- Sr3AsP2 [P-62m, hexagonal]: r2SCAN+rVV10 energy spacing of the two uppermost valence bands 0.00 eV
- Mn2FeNbO6 [R3, rhombohedral]: r2SCAN+U elastic constant C11 293 GPa, elastic constant C12 146 GPa, elastic constant C13 108 GPa, elastic constant C33 221 GPa, elastic constant C44 58.4 GPa, elastic constant C14 13.0 GPa
- La3Al5O12 [Ia-3d, cubic]: r2SCAN shifted to the HSE06 gap zero-frequency electronic refractive index 1.84, ε_∞ 3.38, 589 nm refractive index 1.86, Abbe number (ν_d) 57, direct absorption onset at α = 1 μm⁻¹ 5.89 eV, computed absorption onset relative to the band gap 0.69 eV
- Pd2Au3In2 [C2/m, monoclinic]: DFT (r2SCAN) elastic constant C44 47.2 GPa, elastic constant C55 26.9 GPa, elastic constant C66 44.5 GPa, elastic constant C15 -10.1 GPa, elastic constant C25 0.8 GPa, elastic constant C35 3.6 GPa
- Sc5TeSe5 [C2/m, monoclinic]: DFT (r2SCAN) (remark: metallic, and in good metals electrons carry most of the heat) Pugh ratio (K/G) 1.57, longitudinal wave velocity 5.09 km s⁻¹, shear wave velocity 2.99 km s⁻¹, mean sound velocity v_m 3.31 km s⁻¹, Debye temperature θ_D 347 K, minimum lattice thermal conductivity 0.76 W/(m·K)
- Lu2Ru3Si5 [P4/mnc]: DFT (r2SCAN) worst-axis ρ_0λ 71.8 ×10⁻¹⁶ Ω m²
- CsScVBr6 [P312]: r2SCAN+U+rVV10 shifted to the HSE06 gap ordinary index n_o at 589 nm (E ⊥ c) 1.83, refractive index along the c axis at 589 nm 1.80
- SrRuIr2Ga4 [R-3m, rhombohedral]: DFT (r2SCAN) orbital-resolved DOS at E_F for Sr 4d (eV⁻¹ per Sr atom) 0.20, orbital-resolved DOS at E_F for Ru 4d (eV⁻¹ per Ru atom) 0.79, orbital-resolved DOS at E_F for Ir 5d (eV⁻¹ per Ir atom) 0.51, orbital-resolved DOS at E_F for Ga 4s (eV⁻¹ per Ga atom) 0.046, orbital-resolved DOS at E_F for Ga 4p (eV⁻¹ per Ga atom) 0.17
- Ca2PdZn2P3 [P6_3/mmc, hexagonal]: DFT (r2SCAN) DOS at the Fermi level 0.17 per eV per atom
- C8H4F3NO3 [Pnma, orthorhombic]: r2SCAN+rVV10 shifted to the HSE06 gap zero-frequency electronic refractive index 1.76, ε_∞ 3.11, 589 nm refractive index 1.83, birefringence Δn at long wavelengths 0.446, birefringence Δn at 589 nm 0.527, Abbe number (ν_d) 14
- Y3Mg3Ir2Ag [P-62m]: DFT (r2SCAN) electric field gradient (EFG) V_zz at silver nuclei 3.98 ×10²¹ V/m², η of the EFG at Ag 0.00
- RbTl3Br8 [C2/m, monoclinic]: r2SCAN+rVV10 electron effective mass m_e* along the b direction 0.67 mₑ, electron effective mass at 18° from [101] 1.9 mₑ, electron effective mass at 15° from [10−1] 7.0 mₑ